Q: What does DFT (r2SCAN) give for Cu$_{10}$Hg$_4$AlGa (space group Cmmm) (remark: doubtful: the cell and its end members may not have kept one structure)?
A: The mixing enthalpy with respect to I4/mmm Cu$_5$Hg$_2$Al and I4/mmm Cu$_5$Hg$_2$Ga is 0.173 meV atom⁻¹.